{"formula": "reaction RuCp2* → Ru(Cp)* + (Cp)* on Al-terminated RuAl(100) precovered with 2.5 (Cp) per nm²", "case": "surface cell area 1.61 nm²", "xc": "harmonic transition-state theory on r²SCAN+rVV10//rev-vdW-DF2", "remark": "the same calculation in rev-vdW-DF2 missed its lab check on clean surfaces' barriers; only an estimate, as no saddle converged; may be too fast, as any rise to the separated fragments isn't counted", "log10 of the forward rate coefficient in s⁻¹ at 200 °C": -19.1, "log10 of the forward rate coefficient in s⁻¹ at 300 °C": -13.7, "log10 of the forward rate coefficient in s⁻¹ at 400 °C": -9.9, "log10 of the reactive sticking probability at 300 °C, assuming no blocking by the layer": -24.1}
{"formula": "reaction Ru(cymene)(chd)* + O* → Ru(cyclo[CH2CHCHCHCHCH])(cymene)* + OH* on Ru(0001) precovered with 7.5 O per nm²", "case": "1.59 nm² cell, chd: 1,3-cyclohexadiene, cymene: p-cymene", "xc": "harmonic transition-state theory on RPBE//rev-vdW-DF2", "remark": "includes a transfer of charge that depends on the cell, and is probably overstated; may be too fast, as any rise to the separated fragments isn't counted", "log10 of the forward rate constant in site⁻¹ s⁻¹ at 200 °C and unit coverages": 2.1, "log10 of the forward rate constant in site⁻¹ s⁻¹ at 300 °C and unit coverages": 3.8, "log10 of the forward rate constant in site⁻¹ s⁻¹ at 400 °C and unit coverages": 5.1}